First-principles data

Compound	Space group	Theory	Result
EuF3	Pnma	r2SCAN	electron density-of-states effective mass 26 m_0; CB effective density of states at 300 K 3.3e+21 per cm³; energy difference from the first conduction band to the next with the same spin 0.00 eV; opposite-spin CB edge relative to the overall CB minimum 3.74 eV; hole effective mass 26 m_0; hole density-of-states effective mass 12 m_0
KRbTeO₄	Ama2	r2SCAN	electron density-of-states effective mass 0.64 m_0; CB effective density of states at 300 K 1.3e+19 per cm³; ΔE to next CB 0.88 eV; hole effective mass 8.7 m_0; hole density-of-states effective mass 12 m_0; hole effective density of states (Nv) at 300 K 1e+21 per cm³
CsGeSbBr₆	P312	r²SCAN+rVV10	electron density-of-states effective mass 0.82 m_0; CB effective density of states at 300 K 1.9e+19 per cm³; ΔE to next CB 0.34 eV; hole effective mass 18 m_0; hole density-of-states effective mass 17 m_0; hole effective density of states (Nv) at 300 K 1.8e+21 per cm³
MgSr₃Ge₂O₈	P3̄m1	r2SCAN	electron density-of-states effective mass 0.40 m_0; CB effective density of states at 300 K 6.4e+18 per cm³; ΔE to next CB 1.88 eV; hole effective mass 2.2 m_0; hole density-of-states effective mass 3.9 m_0; hole effective density of states (Nv) at 300 K 1.9e+20 per cm³
Ag₃CsS₂	C2/m	r2SCAN	electron density-of-states effective mass 0.28 m_0; CB effective density of states at 300 K 3.7e+18 per cm³; ΔE to next CB 1.17 eV; hole effective mass 0.89 m_0; hole density-of-states effective mass 2.6 m_0; hole effective density of states (Nv) at 300 K 1e+20 per cm³
Al₆Ca₅O₁₄	Cmc2₁	r2SCAN	electron density-of-states effective mass 0.45 m_0; CB effective density of states at 300 K 7.6e+18 per cm³; ΔE to next CB 1.32 eV; hole effective mass 16 m_0; hole density-of-states effective mass 15 m_0; hole effective density of states (Nv) at 300 K 1.4e+21 per cm³
CeTe₂O₆	P2₁/c	r2SCAN	electron density-of-states effective mass 39 m_0; CB effective density of states at 300 K 6.2e+21 per cm³; ΔE to next CB 0.00 eV; hole effective mass 5.3 m_0; hole density-of-states effective mass 5.1 m_0; hole effective density of states (Nv) at 300 K 2.9e+20 per cm³
InCu₂BS₄	I4̄	r2SCAN	electron density-of-states effective mass 0.24 m_0; CB effective density of states at 300 K 2.9e+18 per cm³; ΔE to next CB 0.78 eV; hole effective mass 1.4 m_0; hole density-of-states effective mass 7.7 m_0; hole effective density of states (Nv) at 300 K 5.4e+20 per cm³
C6H6ClNO2S	Cc	r²SCAN+rVV10	electron density-of-states effective mass 9.9 m_0; CB effective density of states at 300 K 7.8e+20 per cm³; ΔE to next CB 0.20 eV; hole effective mass 16 m_0; hole density-of-states effective mass 18 m_0; hole effective density of states (Nv) at 300 K 2e+21 per cm³
C₈H₁₆Cl₂N₄O₂	P2₁	r²SCAN+rVV10	electron density-of-states effective mass 3.7 m_0; CB effective density of states at 300 K 1.8e+20 per cm³; ΔE to next CB 0.38 eV; hole effective mass 17 m_0; hole density-of-states effective mass 19 m_0; hole effective density of states (Nv) at 300 K 2.1e+21 per cm³
MgCaSi₂O₆	C2/c	r2SCAN	electron density-of-states effective mass 0.49 m_0; CB effective density of states at 300 K 8.5e+18 per cm³; ΔE to next CB 2.30 eV; hole effective mass 6.7 m_0; hole density-of-states effective mass 9.1 m_0; hole effective density of states (Nv) at 300 K 6.9e+20 per cm³
SnCuYSe₃	Cmcm	r2SCAN	electron density-of-states effective mass 2.2 m_0; CB effective density of states at 300 K 8.4e+19 per cm³; ΔE to next CB 0.20 eV; hole effective mass 1.0 m_0; hole density-of-states effective mass 2.9 m_0; hole effective density of states (Nv) at 300 K 1.3e+20 per cm³
CoMgF₆	P3̄1c	r²SCAN+U	electron density-of-states effective mass 15 m_0; CB effective density of states at 300 K 1.5e+21 per cm³; energy difference from the first conduction band to the next with the same spin 0.00 eV; hole effective mass 5.0 m_0; hole density-of-states effective mass 8.5 m_0; hole effective density of states (Nv) at 300 K 6.2e+20 per cm³
HfKS₃	C2/c	r²SCAN+rVV10	electron density-of-states effective mass 2.2 m_0; CB effective density of states at 300 K 8.4e+19 per cm³; ΔE to next CB 0.10 eV; hole effective mass 9.4 m_0; hole density-of-states effective mass 12 m_0; hole effective density of states (Nv) at 300 K 1.1e+21 per cm³
Al₄InCuS₈	R3m	r2SCAN	electron density-of-states effective mass 0.48 m_0; CB effective density of states at 300 K 8.4e+18 per cm³; ΔE to next CB 0.33 eV; hole effective mass 2.2 m_0; hole density-of-states effective mass 8.2 m_0; hole effective density of states (Nv) at 300 K 5.9e+20 per cm³
IrGaS	Pmn2₁	r2SCAN	electron density-of-states effective mass 1.8 m_0; CB effective density of states at 300 K 5.8e+19 per cm³; ΔE to next CB 0.21 eV; hole effective mass 0.46 m_0; hole density-of-states effective mass 0.91 m_0; hole effective density of states (Nv) at 300 K 2.2e+19 per cm³
AuYOTe	P4/nmm	r2SCAN	electron density-of-states effective mass 1.5 m_0; CB effective density of states at 300 K 4.7e+19 per cm³; ΔE to next CB 0.00 eV; hole effective mass 0.48 m_0; hole density-of-states effective mass 2.9 m_0; hole effective density of states (Nv) at 300 K 1.2e+20 per cm³
MnBaH₉	P6₃/mmc	r2SCAN	electron density-of-states effective mass 1.6 m_0; CB effective density of states at 300 K 5.1e+19 per cm³; ΔE to next CB 0.96 eV; hole effective mass 7.6 m_0; hole density-of-states effective mass 20 m_0; hole effective density of states (Nv) at 300 K 2.2e+21 per cm³
ReMg₂KN₄	Pmn2₁	r2SCAN	electron density-of-states effective mass 3.3 m_0; CB effective density of states at 300 K 1.5e+20 per cm³; ΔE to next CB 0.00 eV; hole effective mass 4.0 m_0; hole density-of-states effective mass 4.0 m_0; hole effective density of states (Nv) at 300 K 2e+20 per cm³
Ga₆Ba₂O₁₁	Pnnm	r2SCAN	electron density-of-states effective mass 0.34 m_0; CB effective density of states at 300 K 5e+18 per cm³; ΔE to next CB 0.27 eV; hole effective mass 13 m_0; hole density-of-states effective mass 11 m_0; hole effective density of states (Nv) at 300 K 9.1e+20 per cm³
LiPtRhO4	Imma	r2SCAN	electron density-of-states effective mass 1.4 m_0; CB effective density of states at 300 K 4.2e+19 per cm³; ΔE to next CB 0.00 eV; hole effective mass 4.5 m_0; hole density-of-states effective mass 5.3 m_0; hole effective density of states (Nv) at 300 K 3.1e+20 per cm³
MnN₄H₁₀S₂O₈	P1̄	r²SCAN+U+rVV10	electron density-of-states effective mass 0.89 m_0; CB effective density of states at 300 K 2.1e+19 per cm³; energy difference from the first conduction band to the next with the same spin 0.24 eV; hole effective mass 13 m_0; hole density-of-states effective mass 7.8 m_0; hole effective density of states (Nv) at 300 K 5.4e+20 per cm³
TaNaBr₆	R3̄	r²SCAN+rVV10	electron density-of-states effective mass 5.0 m_0; CB effective density of states at 300 K 2.8e+20 per cm³; ΔE to next CB 0.10 eV; hole effective mass 2.5 m_0; hole density-of-states effective mass 5.8 m_0; hole effective density of states (Nv) at 300 K 3.5e+20 per cm³
Sr₃GeO₅	I4cm	r2SCAN	electron density-of-states effective mass 0.41 m_0; CB effective density of states at 300 K 6.7e+18 per cm³; ΔE to next CB 1.57 eV; hole effective mass 2.1 m_0; hole density-of-states effective mass 12 m_0; hole effective density of states (Nv) at 300 K 1.1e+21 per cm³
FeMgSiO₄ olivine	-	r²SCAN+U	electron density-of-states effective mass 0.52 m_0; CB effective density of states at 300 K 9.5e+18 per cm³; energy difference from the first conduction band to the next with the same spin 0.42 eV; hole effective mass 40 m_0; hole density-of-states effective mass 20 m_0; hole effective density of states (Nv) at 300 K 2.2e+21 per cm³
Al₂RbCsF₈	R3̄	r2SCAN	electron density-of-states effective mass 0.56 m_0; CB effective density of states at 300 K 1.1e+19 per cm³; ΔE to next CB 2.36 eV; hole effective mass 13 m_0; hole density-of-states effective mass 22 m_0; hole effective density of states (Nv) at 300 K 2.7e+21 per cm³
Cs2HoLuS4	P-3m1	r²SCAN+rVV10	electron density-of-states effective mass 1.1 m_0; CB effective density of states at 300 K 3e+19 per cm³; ΔE to next CB 0.38 eV; hole effective mass 1.1 m_0; hole density-of-states effective mass 2.5 m_0; hole effective density of states (Nv) at 300 K 1e+20 per cm³
ZnSrRbF₆	Imma	r2SCAN	electron density-of-states effective mass 14 m_0; CB effective density of states at 300 K 1.4e+21 per cm³; hole effective mass 3.1 m_0; hole density-of-states effective mass 4.2 m_0; hole effective density of states (Nv) at 300 K 2.1e+20 per cm³; splitting between the top valence band and the next same-spin band 0.12 eV
MoCs₂Br₂Cl₄	I4/mmm	r²SCAN+U+rVV10	electron density-of-states effective mass 4.1 m_0; CB effective density of states at 300 K 2.1e+20 per cm³; energy difference from the first conduction band to the next with the same spin 1.13 eV; hole effective mass 4.7 m_0; hole density-of-states effective mass 6.6 m_0; hole effective density of states (Nv) at 300 K 4.2e+20 per cm³
Na₆TeO₆	R3̄	r2SCAN	electron density-of-states effective mass 0.42 m_0; CB effective density of states at 300 K 6.7e+18 per cm³; ΔE to next CB 2.98 eV; hole effective mass 16 m_0; hole density-of-states effective mass 28 m_0; hole effective density of states (Nv) at 300 K 3.8e+21 per cm³
TlKSiF₆	P312	r2SCAN	electron density-of-states effective mass 0.87 m_0; CB effective density of states at 300 K 2e+19 per cm³; ΔE to next CB 1.31 eV; hole effective mass 1.9 m_0; hole density-of-states effective mass 1.9 m_0; hole effective density of states (Nv) at 300 K 6.7e+19 per cm³
BiCrP₂O₈	P3̄m1	r²SCAN+U	electron density-of-states effective mass 6.6 m_0; CB effective density of states at 300 K 4.3e+20 per cm³; energy difference from the first conduction band to the next with the same spin 0.11 eV; hole effective mass 6.2 m_0; hole density-of-states effective mass 10 m_0; hole effective density of states (Nv) at 300 K 8.1e+20 per cm³